First-principles data

formula, system, method, remark, result
a bilayer of MoSSe (Se-Mo-S from the bottom) on MoSSe (S-Mo-Se from the bottom) in AbA BcB stacking, "sites lettered from the bottom, anions in capitals, doped by two symmetric gates, carriers at 300 K, atoms held fixed, steps are vacuum above minus below, each extrapolated to the plane midway between the outermost atoms", rev-vdW-DF2 with spin-orbit coupling, the same calculation in r2SCAN+rVV10 missed its lab check, electrostatic potential step with 3×10¹³ holes per cm² -18.7 mV; electrostatic potential step with 1×10¹³ holes per cm² -30.7 mV; electrostatic potential step with 0.3×10¹³ holes per cm² -36.9 mV; electrostatic potential step with no carriers -40.1 mV; electrostatic potential step with 0.3×10¹³ electrons per cm² -37.3 mV; electrostatic potential step with 1×10¹³ electrons per cm² -31.2 mV
3-layer stack of BN in Ab Bc Ab stacking, "sites lettered from the bottom, anions in capitals, doped by two symmetric gates, carriers at 300 K, atoms held fixed, steps are vacuum above minus below, each extrapolated to the plane midway between the outermost atoms", r2SCAN+rVV10, this method missed its lab check, electrostatic potential step with 3×10¹³ holes per cm² 0.0 mV; electrostatic potential step with 1×10¹³ holes per cm² 0.0 mV; electrostatic potential step with 0.3×10¹³ holes per cm² 0.0 mV; electrostatic potential step with no carriers 0.0 mV
an antiparallel bilayer of HfS2 in AbC AcB stacking, "sites lettered from the bottom, anions in capitals, doped by two symmetric gates, carriers at 300 K, atoms held fixed, steps are vacuum above minus below, each extrapolated to the plane midway between the outermost atoms", r2SCAN+rVV10, this method missed its lab check, electrostatic potential step with 3×10¹³ holes per cm² 14.3 mV; electrostatic potential step with 1×10¹³ holes per cm² 18.6 mV; electrostatic potential step with 0.3×10¹³ holes per cm² 25.2 mV; electrostatic potential step with no carriers 33.1 mV; electrostatic potential step with 0.3×10¹³ electrons per cm² 21.4 mV; electrostatic potential step with 1×10¹³ electrons per cm² 11.6 mV
bilayer van der Waals heterostructure of WS2 on MoS2 with parallel alignment and AbA CaC stacking order, "sites lettered from the bottom, anions in capitals, strained to a common lattice, doped by two symmetric gates, carriers at 300 K, atoms held fixed, steps are vacuum above minus below, each extrapolated to the plane midway between the outermost atoms", rev-vdW-DF2 with spin-orbit coupling, the same calculation in r2SCAN+rVV10 missed its lab check, electrostatic potential step with 3×10¹³ holes per cm² 122.7 mV; electrostatic potential step with 1×10¹³ holes per cm² 106.3 mV; electrostatic potential step with 0.3×10¹³ holes per cm² 99.5 mV; electrostatic potential step with no carriers 96.3 mV; electrostatic potential step with 0.3×10¹³ electrons per cm² 109.0 mV; electrostatic potential step with 1×10¹³ electrons per cm² 128.1 mV